[GGA-PBEsol] rhombohedral In₄CuPt₂ (R3̄m, #166): mean density of states in a window of roughly ±0.2 eV centred on E_F = 0.437 states/eV per atom, polycrystalline shear modulus in the Voigt-Reuss-Hill approximation = 20.14 GPa, modulus of elasticity (Hill average) = 56.49 GPa, c11 = 107.1 GPa, c12 = 85.84 GPa, c13 = 85.15 GPa
[r2SCAN+D3(BJ)] CaThBr6 (Pmma) (remark: doubtful): CBM effective mass = 5.19 m_0
[rev-vdW-DF2] tetragonal AlFeMn (P4/nmm, #129), (100) surface plane, 7.0 Å film: mean density of states in a window of roughly ±0.2 eV centred on E_F = 0.925 states/eV per atom, DOS spin polarization near E_F = -1.12 %, max. atomic spin moment m_s = 3.142 μ_B
[HSE] cubic PdRhY₂ (Fm3̄m, #225), (110) surface plane, 7.3 Å film (remark: doubtful: it includes the strain energy of another functional's geometry): specific surface energy = 1.20 J/m2
[r²SCAN] L12 Rh₃Ta (Pm3̄m, #221), zirconium on the tantalum site (Zr_Ta), 1 in 8: substitution energy E_sub = -0.55 eV
[HSEsol+SOC] tetragonal SrB₂C₂ (P4/mbm, #127), (100) surface plane, 10.8 Å film: valence band maximum below the vacuum level = 4.40 eV
[r2SCAN+SOC] tetragonal AgPdZr (I4mm, #107), (110) surface plane, 4.9 Å film: vacuum work function = 4.10 eV
[PET-OMat-S (machine-learned potential)] tetragonal BiAu₃Sr₄ (I4/mmm, #139), silver on the gold site (Ag_Au) (site 1 of 2), 1 in 15: substitution energy E_sub = 0.85 eV
[HSE] Mo3Ag (Cmmm), (010) surface, 6.5 Å film (remark: doubtful: it includes the strain energy of another functional's geometry): specific surface energy = 2.32 J/m2
[rVV10] monoclinic ordered Y₂NiSi₁.₅Ge₀.₅ (Cm, #8): magnetic moment per atom = 0.10 μB/atom
[r²SCAN] hexagonal Mn₂Ge (P6̄2m, #189), (101̄0) surface plane, 22.3 Å film: vacuum work function = 4.16 eV
[optPBE-vdW] Ag2Te2S (P-1): mean density of states in a window of roughly ±0.4 eV centred on E_F = 0.400 states/eV per atom
[HSE] Rh5Sn (Cmmm), neutral Rh vacancy (site 1 of 3), 36-atom cell: mean density of states in a window of roughly ±0.4 eV centred on E_F = 0.808 states/eV per atom
[HSE] monoclinic Y₄CTe₂ (C2/m, #12), (001) surface plane, 14.6 Å film (remark: doubtful: it includes the strain energy of another functional's geometry): specific surface energy = 0.51 J/m2
[r2SCAN+rVV10] ZrCo4Ge6 (I-42m): mean density of states in a window of roughly ±0.4 eV centred on E_F = 0.520 states/eV per atom
[rVV10] W3VS7Se (Pm), neutral S vacancy (site 2 of 7), 24-atom cell: mean density of states in a window of roughly ±0.4 eV centred on E_F = 0.375 states/eV per atom
[GGA-PBEsol] cubic CrNaCs₂F₆ (Fm3̄m, #225), neutral chromium monovacancy (V_Cr), 40-atom cell: total spin magnetic moment of the cell = 6 μ_B, max. atomic spin moment m_s = 1.885 μ_B
[MS-B86bl] tetragonal BiInPt₅ (P4/mmm, #123), cadmium on the bismuth site (Cd_Bi), 1 in 4 (remark: doubtful: it includes the strain energy of another functional's geometry): substitution energy E_sub = 0.35 eV
[ωB97X] chalcopyrite GaCuS₂, tantalum on the gallium site (Ta_Ga), 1 in 8 (remark: doubtful: the moment doesn't fit the electron count, so bands are partly filled on this k-mesh): calculated largest energy gap near the Fermi level = 0.560 eV, calculated gap between the highest occupied and lowest unoccupied levels = 0.000 eV, total spin magnetic moment of the cell = 1.75 μ_B, max. atomic spin moment m_s = 1.175 μ_B; vs observed: undoped GaCuS2 (I-42d): band gap = 2.49 eV
[GGA-PBEsol] orthorhombic Ir₅WTi₆ (Cmmm, #65) (remark: without LO-TO splitting): ω_max(Γ) = 318 cm-1
[r²SCAN] monoclinic ordered In₀.₆Ga₀.₄As₀.₂Sb₀.₈ (Cm, #8), (010) surface plane, 8.9 Å film: average nearest-neighbor distance ⟨d_NN⟩ = 2.630 angstrom, extent of the slab's atomic coordinates along the surface normal = 7.408 angstrom, minimum nearest-neighbour distance = 2.419 angstrom
[HSE] tetragonal Sc₅Sb₄Te (I4/m, #87): mean density of states in a window of roughly ±0.2 eV centred on E_F = 0.209 states/eV per atom
[r²SCAN] orthorhombic Al₇NiTi₄ (Immm, #71), (001) surface plane, 18.0 Å film: average nearest-neighbor distance ⟨d_NN⟩ = 2.679 angstrom, extent of the slab's atomic coordinates along the surface normal = 16.02 angstrom, minimum nearest-neighbour distance = 2.643 angstrom
[r²SCAN] tetragonal Ni₂Co (I4₁/amd, #141), (001) surface plane, 15.5 Å film: magnetic moment per atom = 1.14 μB/atom
[r²SCAN] orthorhombic WBa₂O₅ (Pnma, #62), silver on the tungsten site (Ag_W), 1 in 4: unit-cell edge length a = 7.430 angstrom, lattice constant b = 5.743 angstrom, unit-cell parameter c = 11.51 angstrom, average of the 6 shortest interatomic distances from the doping site = 2.010 angstrom, relative variation of the volume per atom = 0.055 %
[r²SCAN] rhombohedral Mo₃AsP₂ (R32, #155): ρ_calc = 7.832 g/cm³, average nearest-neighbor distance ⟨d_NN⟩ = 2.471 angstrom, unit-cell edge length a = 5.675 angstrom, unit-cell parameter c = 9.685 angstrom, average nearest-neighbor distance around P (CN = 6) = 2.477 angstrom, average nearest-neighbor distance around As (CN = 6) = 2.507 angstrom
[GGA-PBEsol] triclinic MoNaO₂ (P1̄, #2), tantalum on the molybdenum site (Ta_Mo) (site 2 of 2), 1 in 8 (remark: doubtful: the cells may differ in a second way, such as a distortion that only some of them made, so their differences needn't come from the stated change): unit-cell edge length a = 5.855 angstrom, lattice constant b = 5.809 angstrom, unit-cell parameter c = 6.681 angstrom, average of the 6 shortest interatomic distances from the doping site = 2.121 angstrom, relative variation of the volume per atom = 0.869 %
[r²SCAN] K2NiF4-type NiRb₂F₄, iron on the nickel site (Fe_Ni), 1 in 4: total spin magnetic moment of the cell = 2 μ_B, max. atomic spin moment m_s = 3.502 μ_B
[HSE] hexagonal Ga₂Au₂Sb (P6₃/mmc, #194) (remark: doubtful: it includes the strain energy of another functional's geometry): enthalpy of formation = -0.14 eV/atom
[r²SCAN] orthorhombic Cu₃MgCa₂As₄ (C222, #21), silver on the copper site (Ag_Cu) (4-fold site), 1 in 9: substitution energy E_sub = -0.03 eV
[HSE06+D3(BJ)] monoclinic ordered WVS₂.₅Te₁.₅ (Pm, #6), neutral sulfur-on-tungsten antisite defect (S_W) (3-fold site), 24-atom cell: mean density of states in a window of roughly ±0.4 eV centred on E_F = 0.256 states/eV per atom
[r2SCAN+D3(BJ)] 1T-HfTe₂ (P3̄m1, #164), isolated sheet, 1 layer: enthalpy of formation = -0.89 eV/atom